First-principles data

Within transition-state theory on optB88-vdW//r2SCAN+rVV10, the reaction MoCl5 → MoCl4* + Cl* at a full inhibitor layer of acetic acid (bound by AcOH → C2H3O2* + ½ H2; 7.2 per nm²) on bare (111) face of platinum (1.67 nm² slab cell, gas phase at 10 Pa) (remark: not checked against measurements; a surface atom is drawn up, over an unknown barrier; an inhibitor lifts off the surface, over an unknown barrier; an unconfirmed saddle; each molecule is taken to wait as the bound ion; includes a rearrangement of the surface; the adsorbed precursor is ionized, so this holds only at about one per cell; the inhibitors move aside, over an unknown barrier; the product can fall back, so it assumes a further step that takes 1 s; with estimated vibrations) is found to have a log10 of net reaction events per site per second at 250 °C, disregarding competing reactions of -12.6, a log10 of net reaction events per site per second at 400 °C, disregarding competing reactions of -12.8 and a log10 of net reaction events per site per second at 550 °C, disregarding competing reactions of -12.9.
The reaction O-H* + AlMe2(OiPr) → O-AlMe2* + iPrOH (AlMe2(OiPr) = isopropoxodimethylaluminium) on methylated amorphous SiO<sub>2</sub> with 2.8 Si-CH<sub>3</sub>/nm² and 1.4 OH/nm² (model of SiOCH) (1.45 nm² slab cell, gas phase at 10 Pa) was studied in transition-state theory on ωB97M-V//r2SCAN+rVV10 (remark: r2SCAN+rVV10 missed its lab check on sticking probabilities; an upper limit; no saddle was found; one patch of a glass that a learned potential made; the slab may have a lower form), where its log10 of net reaction events per site per second at 150 °C, disregarding competing reactions equals 4.4, its log10 of net reaction events per site per second at 250 °C, disregarding competing reactions equals 4.3, its log10 of net reaction events per site per second at 350 °C, disregarding competing reactions equals 4.3 and its log10 of net reaction events per site per second at 450 °C, disregarding competing reactions equals 4.3.
The reaction O-H* + AlMe2(OiPr) → O-AlMe2* + iPrOH (AlMe2(OiPr) = isopropoxodimethylaluminium) on amorphous HfO<sub>2</sub> surface with an OH density of 6.7 nm⁻² (1.19 nm² slab cell, gas phase at 10 Pa) was studied in transition-state theory on ωB97M-V//r2SCAN+rVV10 (remark: r2SCAN+rVV10 missed its lab check on sticking probabilities; includes a rearrangement of the surface; one patch of a glass that a learned potential made), where its log10 of net reaction events per site per second at 150 °C, disregarding competing reactions equals 4.1, its log10 of net reaction events per site per second at 250 °C, disregarding competing reactions equals 4.3, its log10 of net reaction events per site per second at 350 °C, disregarding competing reactions equals 4.3 and its log10 of net reaction events per site per second at 450 °C, disregarding competing reactions equals 4.3.
The reaction Ru(tmm)(CO)3 → Ru(tmm)(CO)2* + CO* (Ru(tmm)(CO)3 = tricarbonyl(trimethylenemethane)ruthenium) at a full inhibitor layer of N,N-dimethylaniline (bound by PhNMe2 → C8H10N* + ½ H2; 2.2 per nm²), less one molecule per cell, on bare TiN(100) (1.78 nm² cell, gas at 10 Pa) was studied in transition-state theory on r2SCAN+rVV10 (remark: not checked against measurements; its electronic state is in doubt; the product can fall back, so it assumes a further step that takes 1 s; with estimated vibrations), where its log10 of net reaction events per site per second at 150 °C, disregarding competing reactions equals -1.0, its log10 of net reaction events per site per second at 250 °C, disregarding competing reactions equals -3.4 and its log10 of net reaction events per site per second at 350 °C, disregarding competing reactions equals -5.0.
The reaction SiMe(NMe2)3 → SiMe(NMe2)2* + NMe2* (SiMe(NMe2)3 = tris(dimethylamino)(methyl)silane) on bare Mo(110) (1.12 nm² cell, gas at 10 Pa) was studied in transition-state theory on r2SCAN+rVV10 (remark: this method missed its lab check on sticking probabilities; the saddle may be that of another motion), where its log10 of net reaction events per site per second at 150 °C, disregarding competing reactions equals 4.3, its log10 of net reaction events per site per second at 250 °C, disregarding competing reactions equals 4.2, its log10 of net reaction events per site per second at 350 °C, disregarding competing reactions equals 4.2 and its log10 of net reaction events per site per second at 450 °C, disregarding competing reactions equals 4.2.
The reaction HfI4 → HfI3* + I* at a full inhibitor layer of butylphosphonic acid (bound by BuPO3H2 → PC4H10O3* + ½ H2; 5.7 per nm²) on bare Ru(0001) (1.57 nm² cell, gas at 10 Pa) was studied in transition-state theory on r2SCAN+rVV10 (remark: not checked against measurements; from a constrained structure, not a true saddle; the final products' energy is unknown; the inhibitors move aside, over an unknown barrier; the reference layer relaxed to a lower form; with estimated vibrations), where its log10 of net reaction events per site per second at 150 °C, disregarding competing reactions equals -72.3, its log10 of net reaction events per site per second at 250 °C, disregarding competing reactions equals -58.8 and its log10 of net reaction events per site per second at 350 °C, disregarding competing reactions equals -49.6.
The reaction N-H* + HfCpCl3 → N-Hf(C5H5)Cl2* + HCl (HfCpCl3 = trichloro(cyclopentadienyl)hafnium) at a full inhibitor layer of acetic acid (bound by AcOH + NH2* → C2H3O2* + NH3; 4.3 per nm²), less one molecule per cell, on non-crystalline Si<sub>3</sub>N<sub>4</sub> with 4.3 surface NH<sub>2</sub> and 4.3 surface NH per square nanometer (1.16 nm² slab cell, gas phase at 10 Pa) was studied in transition-state theory on rev-vdW-DF2//r2SCAN+rVV10 (remark: not checked against measurements; its edge-sharing tetrahedra may be unusually reactive; one patch of a glass that a learned potential made; the slab has a lower form; with estimated vibrations), where its log10 of net reaction events per site per second at 150 °C, disregarding competing reactions equals -9.5, its log10 of net reaction events per site per second at 250 °C, disregarding competing reactions equals -8.3 and its log10 of net reaction events per site per second at 350 °C, disregarding competing reactions equals -7.4.
The reaction Mo(NtBu)2(NMe2)2 → Mo(NtBu)(NMe2)2* + NtBu* (Mo(NtBu)2(NMe2)2 = bis(tert-butylimido)bis(dimethylamido)molybdenum) at a full inhibitor layer of ethanol (bound by EtOH → C2H5O* + ½ H2; 6.7 per nm²), less one molecule per cell, on bare (110) face of tungsten (1.48 nm² slab cell, gas phase at 10 Pa) was studied in transition-state theory on optB88-vdW//r2SCAN+rVV10 (remark: not checked against measurements; from a constrained structure, not a true saddle; its electronic state is in doubt; the final products' energy is unknown; the reference layer relaxed to a lower form; with estimated vibrations), where its log10 of net reaction events per site per second at 150 °C, disregarding competing reactions equals -65.9, its log10 of net reaction events per site per second at 250 °C, disregarding competing reactions equals -54.6 and its log10 of net reaction events per site per second at 350 °C, disregarding competing reactions equals -46.9.
The reaction O-H* + Ru(chd)(CO)3 → O-Ru(CO)3(chd·H)* (Ru(chd)(CO)3 = tricarbonyl(1,3-cyclohexadiene)ruthenium) on Cu<sub>2</sub>O(100) with 5.6 bridging OH/nm² (model of native copper oxide) (1.43 nm² slab cell, gas phase at 10 Pa) was studied in transition-state theory on HSE06-D3(BJ)//r2SCAN+rVV10 (remark: r2SCAN+rVV10 missed its lab check on sticking probabilities; a lower path may exist; the product can fall back, so it assumes a further step that takes 1 s; with estimated vibrations), where its log10 of net reaction events per site per second at 150 °C, disregarding competing reactions equals -17.4, its log10 of net reaction events per site per second at 250 °C, disregarding competing reactions equals -16.9, its log10 of net reaction events per site per second at 350 °C, disregarding competing reactions equals -16.6 and its log10 of net reaction events per site per second at 450 °C, disregarding competing reactions equals -16.3.
The reaction Hf(NEtMe)4 → Hf(NEtMe)3* + NEtMe* (Hf(NEtMe)4 = tetrakis(ethylmethylamido)hafnium) at a full inhibitor layer of 3-hexyne (bound by hexyne → C6H9* + ½ H2; 2.7 per nm²) on bare (111) face of copper (1.48 nm² slab cell, gas phase at 10 Pa) was studied in transition-state theory on rev-vdW-DF2//r2SCAN+rVV10 (remark: not checked against measurements; an unconfirmed saddle; the product can fall back, so it assumes a further step that takes 1 s; with estimated vibrations), where its log10 of net reaction events per site per second at 150 °C, disregarding competing reactions equals -32.2, its log10 of net reaction events per site per second at 250 °C, disregarding competing reactions equals -28.9 and its log10 of net reaction events per site per second at 350 °C, disregarding competing reactions equals -26.9.
The reaction O-H* + MoO2Cl2 → O-MoO2Cl* + HCl at a full inhibitor layer of CF3COOH (bound by CF3COOH + OH* → C2O2F3* + H2O; 3.6 per nm²) on amorphous Al<sub>2</sub>O<sub>3</sub> surface with an OH density of 7.2 nm⁻² (1.11 nm² slab cell, gas phase at 10 Pa) was studied in transition-state theory on rev-vdW-DF2//r2SCAN+rVV10 (remark: not checked against measurements; an unconfirmed saddle; one patch of a glass that a learned potential made; other bonds change too; the slab has a lower form; with estimated vibrations), where its log10 of net reaction events per site per second at 250 °C, disregarding competing reactions equals -9.8, its log10 of net reaction events per site per second at 400 °C, disregarding competing reactions equals -7.7 and its log10 of net reaction events per site per second at 550 °C, disregarding competing reactions equals -6.4.
The reaction Cl* + GeH4 → H* + GeH3Cl on Cl-terminated Si<sub>0.5</sub>Ge<sub>0.5</sub>(100)-(2×1) (one Cl per dimer atom) (1.22 nm² slab cell, gas phase at 10 Pa) was studied in transition-state theory on optB88-vdW//r2SCAN+rVV10 (remark: r2SCAN+rVV10 missed its lab check on sticking probabilities; one random arrangement of the alloy), where its log10 of net reaction events per site per second at 150 °C, disregarding competing reactions equals -11.6, its log10 of net reaction events per site per second at 250 °C, disregarding competing reactions equals -9.0, its log10 of net reaction events per site per second at 350 °C, disregarding competing reactions equals -7.3 and its log10 of net reaction events per site per second at 450 °C, disregarding competing reactions equals -6.0.